Simulation summary

rock-salt PbSe (space group Fm-3m), interstitial Cr
functional: DD-RSH-CAM
remark: a lower state may be missing; a further charge may be stable; this method missed its lab check
lowest stable defect charge state: 0.00 e

YAG (Y3Al5O12) (space group Ia-3d), interstitial Fe
functional: HSE06
remark: a lower state may be missing; this method missed its lab check
lowest stable defect charge state: -1 e

Si$_2$CN$_4$ (space group Aea2, no. 41), Ni interstitial (Ni$_{\mathrm{i}}$)
functional: HSE06
remark: a lower state may be missing; the carriers may be the host's own; a charge may not be stable; this method missed its lab check
lowest stable defect charge state: -3 e

2H-MoTe$_2$ (space group P6$_3$/mmc, no. 194), substitutional Na on the Mo site (Na$_{\mathrm{Mo}}$)
functional: HSE06
remark: a charge may not be stable; a further charge may be stable
lowest stable defect charge state: -2 e

ZnTe (space group F-43m), interstitial Cr
functional: HSE06
remark: a lower state may be missing; the guest may have taken a host atom's site; a charge may not be stable; this method missed its lab check
lowest stable defect charge state: -1 e

stibnite (Sb$_2$S$_3$), substitutional W on the Sb site (W$_{\mathrm{Sb}}$), Wyckoff position 4c, coordinated by 5 S at an average distance of 2.70 Å
functional: DD-RSH-CAM
remark: the carriers may be the host's own
lowest stable defect charge state: -2 e

scandium aluminum nitride ScAl$_7$N$_8$ (space group Cm, no. 8), substitutional Pd on the Sc site (Pd$_{\mathrm{Sc}}$), ordered alloy
functional: DD-RSH-CAM
lowest stable defect charge state: -3 e

B1 PbS, C interstitial (C$_{\mathrm{i}}$)
functional: r²SCAN+rVV10 with HSE06 band edges
remark: a lower state may be missing; a further charge may be stable; this method missed its lab check
lowest stable defect charge state: -1 e